Within PET-OMat-S (machine-learned potential), a V_Ti⁰ center (11-fold site) in CoSe2Ti6 (P31m, trigonal) (pure-element reservoirs, 27-atom supercell) is found to have a formation energy E_f of 1.59 eV.

A Pd_Ta⁰ center in PdTa3 (Pm-3n, cubic) (Pd-rich environment, 32 atoms per supercell) was studied in optB88-vdW (remark: doubtful: it includes the strain energy of another functional's geometry), where its formation energy E_f equals -0.38 eV.

A neutral S vacancy (site 2 of 3) in Zn8S3Se3Te2 (P3m1) (48-atom cell, from the pure elements) was studied in PET-OMat-S (machine-learned potential), where its formation energy E_f equals 3.58 eV.

A Tl_Cs⁰ center in CsO2Tl (R-3m, rhombohedral) (pure-element reservoirs, 28-atom supercell) was studied in DFT-PBEsol, where its formation energy E_f equals 1.15 eV.

Within TM, a neutral O vacancy (site 2 of 2) in Mg5NiO6 (C2/m) (36-atom cell, from the pure elements) (remark: doubtful: it includes the strain energy of another functional's geometry) is found to have a formation energy E_f of 6.08 eV.

An O_i⁰ center in MoPd2 (I4/mmm, tetragonal) (Pd-rich environment, 27 atoms per supercell) was studied in hybrid DFT (HSE06) (remark: doubtful: it includes the strain energy of another functional's geometry), where its formation energy E_f equals -0.49 eV.

Within optPBE-vdW, an O_i⁰ center in CoMo2Rh5 (Amm2, orthorhombic) (pure-element reservoirs, 32-atom supercell) (remark: doubtful: it includes the strain energy of another functional's geometry) is found to have a formation energy E_f of 0.49 eV.

Within DFT (r2SCAN), a V_Y⁰ center in PdSi2Y3Zn3 (P31m, trigonal) (pure-element reservoirs, 27-atom supercell) is found to have a formation energy E_f of 3.80 eV.